* polar orthorhombic HfO2 (space group 29) with cation-site Ba at 3.12% and compensating O vacancies on 1.56% of the O sublattice, (111) film, 0% biaxial strain, Hf31BaO63 SQS cell, single domain, axis 1 = long axis, axis 3 ∥ P (fluorite reference): r²SCAN (remark: not checked against measurements) elastic modulus C11 364 GPa, elastic modulus C22 379 GPa, elastic modulus C33 383 GPa, elastic modulus C23 122 GPa, elastic modulus C13 104 GPa, elastic modulus C12 134 GPa
* SiMe3(OMe) adsorbed on TiN(111), with a full layer of NH in the places of the next N, 1.08 intact molecules per nm²: r²SCAN+rVV10 (remark: an idealized termination) adsorbate net charge from Bader analysis -0.01 e, ΔWF on adsorption -0.18 eV
* COH* dissociation to OH* + C* on MnP-type RhSi(011) (Si termination, b < a < c setting): harmonic transition-state theory on RPBE//rev-vdW-DF2 lg(k_fwd/s⁻¹) at 200 °C 2.3, lg(k_fwd/s⁻¹) at 300 °C 4.1, lg(k_fwd/s⁻¹) at 400 °C 5.4, log10(k_rev/s⁻¹) at 300 °C, per site at unit coverages -4.8
* gas-phase dissociative ionization e⁻ + Zr(NEtMe)3 → Zr(NEtMe)2⁺ (rearranged) + NEtMe + 2 e⁻: ωB97M-V//ωB97X-D3(BJ) (remark: not checked against measurements) reaction threshold energy from thermochemistry at 0 K 8.85 eV
* bare W(110), MoCl5 adsorbed on a full inhibitor layer of ethanol (bound by EtOH → C2H5O* + ½ H2; 6.7 per nm²), 1.48 nm² cell: rev-vdW-DF2//r²SCAN+rVV10 (remark: not checked against measurements; the adsorbed precursor is ionized, so this holds only at about one per cell) ΔE_ads for the molecularly adsorbed state (negative = stable) -1.69 eV
* dissociative electron attachment to gas-phase WBr yielding Br⁻ and W: CCSD(T)//ωB97X-D3(BJ) (remark: not checked against measurements; a ground state's spin is unsure) reaction threshold energy from thermochemistry at 0 K 0.27 eV
* titanium trialuminide [I4/mmm], Mo_Ti, chemical-potential range limited by precipitation of the pure elements or by vacancies forming spontaneously, without other compounds as competing phases: PBEsol on r²SCAN geometries (remark: not checked against measurements) solution energy of Mo under Ti-rich conditions, relative to bulk Mo 0.20 eV, solution energy of Mo under Al-rich conditions, relative to bulk Mo -1.42 eV
* gas-phase ligand exchange MoH2Cp2 + Al(CH3)3 → MoH2(CH3)Cp + Al(CH3)2Cp: PW6B95-D3(BJ) on a saddle from the learned potential OrbMol-v2 (remark: not checked against measurements; DFT didn't confirm this saddle) ΔE_el(separated reactants → TS) for step 1 of 2 on the singlet potential energy surface 197.9 kJ/mol